{"formula": "equilibrium [Sb(OH)6]⁻ + C4H6O6 ⇌ [Sb(C4H4O6)(OH)4]⁻ + 2 H2O in aqueous solution", "case": "ligand, in any protonation state: L-tartrate", "xc": "ωB97M-V/C-PCM//B3LYP-D4 with no outer waters", "remark": "not checked against measurements, and ωB97M-V/SMD's mean absolute error on binding constants is 9.3 log units", "log Keq at 25 °C": 10.7}
{"formula": "reaction [WO3(H2SiO4)(H2O)]²⁻ + H4SiO4 ⇌ [WO2(H2SiO4)(H3SiO4)(OH)(H2O)]²⁻ in aqueous solution", "case": "ligand, in any protonation state: silicate", "xc": "PBE0-D3(BJ)/SMD//B3LYP-D4 with 12 explicit outer waters", "remark": "not checked against measurements, and ωB97M-V/SMD's mean absolute error on binding constants is 2.5 log units", "log Keq at 25 °C": 3.5}
{"formula": "[TeO(OH)2(H2O)2](aq) + H2O2(aq) = [Te(HO2)(OH)3(H2O)](aq) + H2O", "case": "ligand, in any protonation state: peroxide", "xc": "r2SCAN-D4/SMD//B3LYP-D4 with 12 explicit outer waters", "remark": "not checked against measurements, and ωB97M-V/SMD's mean absolute error on binding constants is 2.5 log units", "log Keq at 25 °C": 0.5}
{"formula": "reaction of [Hf(C2H3O2)(OH)5]²⁻ with C2H4O2 in water to give [Hf(C2H3O2)2(OH)4]²⁻ and H2O", "case": "ligand, in any protonation state: acetate", "xc": "PBE0-D3(BJ)/SMD//B3LYP-D4 with no outer waters", "remark": "not checked against measurements, and ωB97M-V/SMD's mean absolute error on binding constants is 9.3 log units", "log Keq at 25 °C": 5.5}
{"formula": "the aqueous equilibrium [Ge(OH)5]⁻ + C3H6O3 ⇌ [Ge(C3H4O3)(OH)3]⁻ + 2 H2O", "case": "ligand, in any protonation state: L-lactate", "xc": "PBE0-D3(BJ)/SMD//B3LYP-D4 with no outer waters", "remark": "not checked against measurements, and ωB97M-V/SMD's mean absolute error on binding constants is 9.3 log units", "log Keq at 25 °C": 11.8}
{"formula": "reaction [TiO(C2H5NO2)(H2O)4]²⁺ + C2H5NO2 ⇌ [TiO(C2H5NO2)2(H2O)3]²⁺ + H2O in aqueous solution", "case": "ligand, in any protonation state: glycinate", "xc": "r2SCAN-D4/SMD//B3LYP-D4 with 12 explicit outer waters", "remark": "not checked against measurements, and ωB97M-V/SMD's mean absolute error on binding constants is 2.5 log units", "log Keq at 25 °C": -1.3}
{"formula": "[CrO2(OH)2](aq) + C6H8O7(aq) = [CrO2(C6H7O7)(OH)](aq) + H2O", "case": "ligand, in any protonation state: citrate", "xc": "ωB97M-V/SMD//B3LYP-D4 with no outer waters", "remark": "not checked against measurements, and ωB97M-V/SMD's mean absolute error on binding constants is 9.3 log units", "log Keq at 25 °C": -3.5, "standard Gibbs free energy of reaction at 25 °C [kJ mol⁻¹]": 20.1}
{"formula": "solution equilibrium [Ge(C2O4)(OH)4]^2- + C2H2O4 <=> [Ge(C2O4)2(OH)2]^2- + 2 H2O with water as the solvent", "case": "ligand, in any protonation state: oxalate", "xc": "LC-ωPBE-D3(BJ)/SMD//B3LYP-D4 with no outer waters", "remark": "not checked against measurements, and ωB97M-V/SMD's mean absolute error on binding constants is 9.3 log units", "log Keq at 25 °C": 18.1}
{"formula": "aqueous equilibrium [MoO(OH)3(H2O)] + NO3⁻ + H⁺ ⇌ [MoO(NO3)(OH)2(H2O)2]", "case": "ligand, in any protonation state: nitrate", "xc": "r2SCAN-D4/SMD//B3LYP-D4 with 12 explicit outer waters", "remark": "not checked against measurements, and ωB97M-V/SMD's mean absolute error on binding constants is 2.5 log units", "log Keq at 25 °C": -1.0}
{"formula": "the aqueous equilibrium [Ru(OH)4(H2O)2] + C4H6O6 ⇌ [Ru(C4H3O6)(OH)(H2O)2] + 3 H2O", "case": "ligand, in any protonation state: L-tartrate", "xc": "ωB97M-V/C-PCM//B3LYP-D4 with no outer waters", "remark": "not checked against measurements, and ωB97M-V/SMD's mean absolute error on binding constants is 9.3 log units", "log Keq at 25 °C": 12.6}
{"formula": "equilibrium [Sb(OH)6]⁻ + C3H4O4 ⇌ [Sb(C3H2O4)(OH)4]⁻ + 2 H2O in aqueous solution", "case": "ligand, in any protonation state: malonate", "xc": "r2SCAN-D4/SMD//B3LYP-D4 with no outer waters", "remark": "not checked against measurements, and ωB97M-V/SMD's mean absolute error on binding constants is 9.3 log units", "log Keq at 25 °C": 6.3}
{"formula": "the aqueous equilibrium [TiO(OH)4]²⁻ + C6H6O ⇌ [TiO(C6H5O)(OH)3]²⁻ + H2O", "case": "ligand, in any protonation state: phenolate", "xc": "r2SCAN-D4/SMD//B3LYP-D4 with no outer waters", "remark": "not checked against measurements, and ωB97M-V/SMD's mean absolute error on binding constants is 9.3 log units", "log Keq at 25 °C": 3.3}